DFT results

When B4InN5 (space group R3m) is calculated with SevenNet-0 (machine-learned potential) (remark: doubtful: it relaxed to a cell whose proportions differ from the given one's by over 8%), the minimum optical phonon frequency ω_min at the Γ point (imaginary modes negative) is 58.09 cm^-1.
When Cr2N7VZr4 (space group C2/m) is calculated with MACE-MPA-0 (machine-learned potential), the minimum optical phonon frequency ω_min at the Γ point (imaginary modes negative) is 107.0 cm^-1.
We ran PBE+D3 on a freestanding sheet of CGe and found that its minimum optical phonon frequency ω_min at the Γ point (imaginary modes negative) is 297.6 cm^-1.
When CoNiPtSi6 (space group Imm2) is calculated with PET-OMat-S (machine-learned potential), the minimum optical phonon frequency ω_min at the Γ point (imaginary modes negative) is 95.07 cm^-1.
We ran EAM (force field) on Fe3Co4Pt (space group I4/mmm) (remark: doubtful: it relaxed to a cell whose proportions differ from the given one's by over 8%) and found that its minimum optical phonon frequency ω_min at the Γ point (imaginary modes negative) is 123.3 cm^-1.
When AsBaBiMn (space group I4/mmm) is calculated with PBE, the minimum optical phonon frequency ω_min at the Γ point (imaginary modes negative) is 36.83 cm^-1.
We ran MACE-MPA-0 (machine-learned potential) on B6Co21Pt2 (space group Fm-3m) and found that its minimum optical phonon frequency ω_min at the Γ point (imaginary modes negative) is 65.90 cm^-1.
We ran PET-OMat-S (machine-learned potential) on Cr3Si-type Mo3Os and found that its minimum optical phonon frequency ω_min at the Γ point (imaginary modes negative) is 108.3 cm^-1.
When Co5Mg3O8 (space group Pm) is calculated with rigid-ion Morse (force field) (remark: not the ground state), the minimum optical phonon frequency ω_min at the Γ point (imaginary modes negative) is 94.97 cm^-1.
When AlAsBN (space group P3m1) is calculated with PBEsol, the minimum optical phonon frequency ω_min at the Γ point (imaginary modes negative) is 129.2 cm^-1.
We ran PET-OMAD-S (machine-learned potential) on LiO2V (space group R-3m) and found that its minimum optical phonon frequency ω_min at the Γ point (imaginary modes negative) is 273.5 cm^-1.
When WC-type MoP is calculated with PBE, the minimum optical phonon frequency ω_min at the Γ point (imaginary modes negative) is 392.8 cm^-1.